Computed values

* wurtzite-structure ZnO with 66.7% of its cation sites occupied by Mg, (0001) film at -1% biaxial strain, one quasi-random Mg32Zn16O48 cell, single domain: r2SCAN (remark: the same calculation in r2SCAN+rVV10 missed its lab check) substrate-clamped piezoelectric constant d33,f in the out-of-plane direction 7.28 pm/V
* gas-phase reaction Ti(NMe2)4 + HF → TiF(NMe2)3 + HNMe2: ωB97M-V//PBE0-D3(BJ) (remark: not checked against measurements) reaction enthalpy at 298 K -113.5 kJ/mol, Gibbs energy change on reaction at 298 K and 1 bar -122 kJ/mol, Gibbs energy change on reaction at 500 K and 1 bar -129 kJ/mol, Gibbs energy change on reaction at 700 K and 1 bar -135 kJ/mol
* Si₀.₇₅Ge₀.₂₅(001)-(2×1) with H background coverage around the reaction site, reaction SiH2Cl2(g) → SiH2Cl* + Cl* (dissociative adsorption) at the two atoms of one dimer (bare Si and bare Si), 2.41 nm² cell: RPBE//r2SCAN+rVV10 (remark: not checked against measurements; one random arrangement of the alloy) ΔE_ads before reaction (negative if bound) 0.11 eV, ΔE_rxn from the separated reactants to the product -1.65 eV
* electron-impact dissociative attachment of InF(NH₂)₂ gas forming In(NH₂)₂ and F⁻: PBE0-D3(BJ)//ωB97X-D3(BJ) (remark: not checked against measurements) 0 K thermochemical limit for the reaction 1.51 eV
* CH₃CH(a) → CH₂CH(a) + H(a) on the Si-terminated (10-12) face of TaSi₂: RPBE//rev-vdW-DF2 (remark: not checked against measurements) ΔrE for separately adsorbed species 0.17 eV
* HfO₂ (amorphous, 6.7 surface OH per nm²), Cl atom (in Cl2HHfO; bonded to Hf; one of 2 alike) of the adsorbed product of the step O-HfCl3* + H2O → O-HfCl2(OH)* + HCl (earlier: HfCl4 binds at O-H and loses Cl as HCl), coverage 0.84 per nm²: HSE06 ΔSCF on r2SCAN+rVV10 geometries (remark: not checked against measurements; one small patch, and a learned potential made the glass; the product may have lower forms) Cl 2p3/2 BE shift (reference: Cl attached to Hf in HfCl₄ vapor) -2.80 eV
* CH₂C(O)CHC(CH)O on the (0001) surface of ruthenium precovered with 3.9 CO species per nm², 1.02 nm² cell: r2SCAN+rVV10//rev-vdW-DF2 (remark: the same calculation in rev-vdW-DF2 missed its lab check on clean surfaces) formation energy relative to CH₄(g), H₂O(g) and H₂(g) 5.29 eV, coverage-induced change in adsorption energy from the clean surface (positive if weaker) 0.14 eV
* amorphous In₂O₃, O atom (bonded to 3 In; to 4 In without the defect; 3.31 Å from the defect) at an O vacancy holding one H (charge +1; as H on metal; the missing O was bonded to 4 In; nearest metals In at 2.0 Å, In at 2.5 Å, In at 2.6 Å, In at 3.0 Å and In at 3.7 Å): r2SCAN (remark: not checked against measurements; a learned potential made the glass; without the cell's charged background, about 0.2 eV higher per unit of positive charge; with the core hole its sign may differ) initial-state ΔBE(O 1s) vs. the O mean in the defect-free film 0.07 eV, change in the atom's initial-state O 1s binding energy on introducing the defect -0.06 eV
* orthorhombic ordered Hf₀.₅Zr₀.₅O₂ (space group Cmmm), Bi at the Hf position: HSE06 (remark: this method missed its lab check) highest stable charge q 1 e, q_min (lowest stable charge state) -1 e
* second intermediate in the aqueous cleavage of the Si-C bond of Si(CH2SiH3)2F-CH2SiH3 (a cluster model of SiC or SiCO) by water, 3 further explicit waters, in pure water, associative path; at this point: adduct: B3LYP-D4/C-PCM silicon–carbon separation along the bond to the leaving group 1.966 Å, internuclear separation R(Si–O) of the new bond 1.748 Å, entering group–reaction centre–leaving group bond angle 91 °
* hydroxylated monoclinic ZrO2(-111), with 4.5 bridging OH per nm², surface Zr atom (bonded to 6 O, and to S of the adsorbate; 1.2 Å below the adsorbate-free surface's top heavy atom) beside reacted BuSH (split into C4H9S (on Zr) and H (on O)), coverage 0.75 per nm²: PBEsol ΔSCF on r2SCAN+rVV10 geometries (remark: its lab check passed, but had no case like this; its calibration, in a metal, may not carry over; other products may be lower; less sure for a transition metal in a compound) binding energy Eb of the zirconium 3d5/2 level with respect to the vacuum level of the surface without adsorbates (calibrated to one measured line) 185.72 eV
* cleavage of the Si–C bond in SiF₃-CH₃, a molecular model of low-k organosilicate glass, by aqueous HF, 2 further explicit waters, etchant at 1 mol/L, associative path: LC-ωPBE-D3(BJ)/SMD//B3LYP-D4 (remark: this method missed its lab check) Gibbs free energy of the reactant complex relative to the separated reactants at 25 °C 33.2 kJ/mol, ΔG at 25 °C from the separated reactants to the first transition state (Si–F bond formation with hydrogen transfer) 45.8 kJ/mol, G(adduct intermediate) − G(separated reactants) at 25 °C 39.7 kJ/mol, Gibbs energy of the second transition state relative to the separated reactants (Si-O forms, Si-C breaks and 2 H transfers, 25 °C) 144.6 kJ/mol, ΔG of the product complex vs. separated reactants (25 °C) -60.1 kJ/mol